Calculated properties

formula  case  functional  remark  result
amorphous Si3N4 with 4.3 NH2 and 4.3 NH per nm²  etch step (*N)2(*NH)SiF + HF(g) + HF(g) → (*N)2SiF2 + *NH2 + HF(g) (HF breaking the Si-N back bond (to *NH), with a second HF as the proton's relay), at the Si that starts bonded to F at 1.61, N at 1.70, N at 1.78 and N at 1.82 Å, whose 1.70 Å bond breaks, 1.16 nm² cell  r²SCAN+rVV10  this method missed its lab check on barriers; a higher saddle may lie on the way; its edge-sharing tetrahedra may be unusually reactive; one patch of a glass that a learned potential made; one site of one small amorphous model; the path runs on past a lower adduct; the saddle covers only a later part of the step; the saddle covers only part of the step; the surface is metastable, as it has a lower form  energy barrier for the reverse reaction, starting from an intermediate 0.44 eV
AlN(101̄0) with each topmost Al capped by one NH₂ and each topmost N by one H  etch step *Al + *NH + HF(g) + NH3(g) → *Al-F + *NH-H + NH3(g) (HF splitting its H-F bond over Al and NH, with NH3 as the proton's relay), computational cell spanning 0.93 nm² in the surface plane  rev-vdW-DF2//r²SCAN+rVV10  not checked against measurements; a barrierless path may exist; a higher saddle may lie on the way; other bonds change too; the saddle covers only a later part of the step; the saddle covers only part of the step  energy barrier for the reverse reaction, starting from an intermediate 0.54 eV
hydroxylated α-cristobalite SiO₂(101) (single silanols, 4.9 OH/nm²)  reaction Ta-O-H* + SiH(NMe2)3 → Ta-O-SiH(NMe2)2* + HNMe2 (next cycle's ligand exchange; following O-H* + TaCl5 → O-TaCl4* + HCl and then O-TaCl4* + H2O → O-TaCl3(OH)* + HCl and then O-TaCl3(OH)* + H2O → O-TaCl2(OH)2* + HCl and then O-TaCl2(OH)2* + H2O → O-TaCl(OH)3* + HCl and then O-TaCl(OH)3* + H2O → O-Ta(OH)4* + HCl; the grafted Ta is bonded to one O and one OH of the surface), calculated in a cell of 1.63 square nanometers  HSE06-D3(BJ)//r²SCAN+rVV10  r2SCAN+rVV10 missed its lab check on barriers; a barrierless path may exist; a higher saddle may lie on the way; the saddle covers only a later part of the step; the saddle covers only part of the step  backward activation energy from the adsorbed product complex 0.60 eV
regular C-C bond near the SiO₂/4H-SiC interface (polar faces, model 4)  1.1 Å into the 4H-SiC from interface 1, the Si face, (0001), of 4H-SiC against SiO2, total charge 0, reaction: C-C + H2S → C-SH + H-C  HISS  one path at one site in one model; an end point may not be fully relaxed; more than one step, with one saddle converged; the path dips below its end; not checked against measurements  energy of the transition state relative to the final state 2.08 eV
bare (100) facet of NiO  etch step SOCl2(g) → Cl (on 1 Ni) + SOCl (on 2 Ni and 1 O), with the surface's Ni-O parted (SOCl2 breaking its S-Cl bond), simulation cell with a 1.38 nm² cross-section parallel to the surface  HSE06-D3(BJ)//r²SCAN+rVV10  not checked against measurements; no Hubbard U; the path starts from an adduct; the saddle covers only a later part of the step; the saddle covers only part of the step; the saddle may be that of another motion  activation barrier in the reverse direction 0.21 eV
Ge(111), with one H on each top Ge atom  etch step (*Ge)GeCl3 + Cl(g) → *Ge• + GeCl4(g) (Cl• breaking the last Ge-Ge back bond), 1.25 nm² cell  rev-vdW-DF2//r²SCAN+rVV10  r2SCAN+rVV10 missed its lab check on barriers; a barrierless path may exist; any barrier to the etchant's arrival is left out; its electronic state is in doubt; semilocal DFT tends to lower or remove radicals' barriers; the saddle covers only a later part of the step; the saddle covers only part of the step  backward barrier from the adsorbed product state 0.14 eV
twofold-coordinated N with a dangling bond (bonded to two Si) near the Si₃N₄/Si(001) interface  1.6 Å into the amorphous Si3N4 from interface 1, total charge +1, reaction: N-H → bare N + H in a nearby bond  HISS  one path at one site in one model; the bonds that change differ from those named; the products have a lower arrangement; a carrier stays in the bands, so the reacting atoms have another charge; not checked against measurements  energy of the transition state relative to the final state 0.69 eV; reaction energy ΔE_r (E_FS − E_IS) 1.95 eV
undercoordinated As atom with a dangling bond and back bonds to two Ga and one In near the interface between Al₂O₃ and (110) In₀.₅Ga₀.₅As  1.1 Å into the In0.5Ga0.5As from interface 2, the lower (110) face of In0.5Ga0.5As against Al2O3, total charge 0, reaction: As-H → bare As + H in a nearby bond  HISS  one path at one site in one model; the bonds that change differ from those named; the products have a lower arrangement; not checked against measurements  energy of the transition state relative to the final state 0.59 eV; reaction energy ΔE_r (E_FS − E_IS) 0.44 eV
otherwise clean Si(001)-(2×1) with all first-layer atoms being Ge  reaction SiHCl2* → SiHCl* + Cl* (decomposition of an adsorbed fragment; the group's Cl moves to a surface Ge atom that is three or more bonds from its site, and its Si atom bonds to a surface Ge atom that is two bonds from its site) at the two atoms of one dimer (Ge-SiHCl2 and Ge-H), cell cross-section 2.36 nm² parallel to the surface  rev-vdW-DF2//r²SCAN+rVV10  r2SCAN+rVV10 missed its lab check on barriers; the reference surface relaxed to a lower form  ΔE‡_rev 0.29 eV
Mo(110) with 3.6×10¹⁴ Cl/cm² on its terrace  etch step *MoO2Cl + *Cl → MoO2Cl2(g) (the Mo is an adatom, and takes Cl from the terrace), simulation cell with a 1.12 nm² cross-section parallel to the surface  rev-vdW-DF2//r²SCAN+rVV10  not checked against measurements  backward barrier from the adsorbed product state 0.05 eV
c(4×4)β reconstruction of clean GaAs(001)  reaction SbH3(g) → SbH2* + H* (dissociative adsorption) at the two atoms of one dimer (bare As and bare As), central member of a block of dimers, supercell area 1.28 nm²  HSE06-D3(BJ)//r²SCAN+rVV10  r2SCAN+rVV10 missed its lab check on barriers; other bonds change too  ΔE‡_rev 0.44 eV
Ga DB (As_2O back-bonded) near Al₂O₃/GaAs(001) with Ga termination  0.8 Å into the GaAs from interface 1, the upper cation-terminated (001) face of GaAs against Al2O3, total charge 0, reaction: among the atoms of Ga-H + H′2, a step that breaks Al-H and H-H and forms Ga-H and H-H  RPBE  one path at one site in one model; a more direct path may be much lower; a doubtful saddle; no saddle lies above both ends; not checked against measurements  energy of the transition state relative to the final state 0.96 eV
near-interface Si dangling bond (back bonds: 2 N, 1 O) in Si₂N₂O on Si(001)  3.4 Å into the amorphous Si2N2O from interface 2, total charge 0, reaction: Si• + HF → Si-F + H  r²SCAN  one path at one site in one model; the released atom ends up bonded, not free; an end point may not be fully relaxed; more than one step, with one saddle converged; not checked against measurements  energy of the transition state relative to the final state 2.10 eV
oxygen vacancy near the interface between Al₂O₃ and In-terminated InP(001)  1.1 Å into the amorphous Al2O3 from interface 1, the upper cation-terminated (001) face of InP against Al2O3, total charge +1, reaction: H in the O vacancy → the vacancy + H on a nearby anion  HISS  one path at one site in one model; the products have a lower arrangement; the end differs between HSE06 and r2SCAN; not checked against measurements  energy of the transition state relative to the final state 0.36 eV; reaction energy ΔE_r (E_FS − E_IS) 0.56 eV
GaN(101̄0) with each topmost Ga capped by one NH₂ and each topmost N by one H  etch step *NH + HBr(g) → Br (held as an anion, near the surface but with no covalent bond to it) + *NH-H (HBr splitting its H-Br bond), computational cell spanning 0.99 nm² in the surface plane  r²SCAN+rVV10  not checked against measurements; a barrierless path may exist; a higher saddle may lie on the way; a lower path may exist; the saddle covers only a later part of the step; the saddle covers only part of the step; the saddle may be that of another motion  energy barrier for the reverse reaction, starting from an intermediate 2.25 eV